Calculated properties

PtTe(0001) on a Ta2O5(110) substrate by r2SCAN+rVV10 => shortest distance across 2.94 Å, interface dipole -0.72 eV
crystalline Nb3Pt deposited on a-Al2O3, interfacial oxygen 4.5 nm⁻² by r2SCAN meta-GGA (remark: a learned potential made the glass) => work function of the parted electrode 5.068 eV, unrelaxed work of separation 3.289 J/m²
P-3m1 HfSe2(0001) on I4/mmm XeF2(101) by r2SCAN+rVV10 with HSE06 band edges => valence offset (film less substrate) 2.65 eV, conduction offset (film less substrate) -0.23 eV
Si(110) covered by NiSi, with segregated S by r2SCAN with HSE06 band edges (remark: this method failed its lab check) => electron barrier 0.33 eV, hole barrier 0.79 eV
triclinic HfZrO4(110) [baddeleyite (110)] on a Mg2V2O7(001) substrate by r2SCAN+rVV10 => work of separation 1.46 J/m², shortest distance across 1.97 Å, interface dipole 0.14 eV
TiN(001)/Sc2O3(110) (bixbyite structure) by r2SCAN+rVV10 (remark: this method failed a lab check: a work of adhesion's change between two substrates) => work of separation 1.60 J/m², work of adhesion (at most twice the metal's surface energy) 1.60 J/m², contact angle 96 degrees
LaGaO3–PbTiO3 heterointerface, coherently strained to (001)-oriented SrTiO3 by a dielectric-dependent hybrid with spin–orbit coupling => hole barrier from the first layer into the second -1.178 eV, calculated first layer's gap 5.777 eV, calculated second layer's gap 2.410 eV
F-43m AlP(111)A on Fm-3m RaF2(111) by r2SCAN+rVV10 => work of separation 0.91 J/m², shortest distance across 1.79 Å, interface dipole 1.10 eV
Ga(010) on TiO2(101) (anatase structure) by r2SCAN+rVV10 => spacing 1.96 Å
Y3Si5 on Si(110), with segregated Zn by r2SCAN with HSE06 band edges (remark: this method failed its lab check) => electron barrier 0.50 eV, hole barrier 0.62 eV
GaN(0001) covered by Pd by r2SCAN meta-GGA => interface energy -0.09 J/m²
4H-SiC(000-1) covered by Nb6C5 by r2SCAN meta-GGA => interface energy 1.51 J/m²
Au(111)/RuSi(110) (caesium chloride structure) by r2SCAN+rVV10 => work of separation 2.49 J/m², work of adhesion (at most twice the metal's surface energy) 2.45 J/m², contact angle 0 degrees, spacing 2.38 Å
InAs(110) on a CuAlTe2(110) substrate, coincidence cell 3 by r2SCAN+rVV10 => work of separation 0.53 J/m², shortest distance across 2.39 Å, interface dipole -0.09 eV
TiN(001)/LaAlO3(11−20) (rhombohedral perovskite structure) by r2SCAN+rVV10 => spacing 2.02 Å
WC(11-20) on ZrS2(0001) by r2SCAN+rVV10 with HSE06 band edges (remark: this method failed a lab check: a barrier's change between two metals on one substrate) => electron barrier 0.20 eV, hole barrier 1.47 eV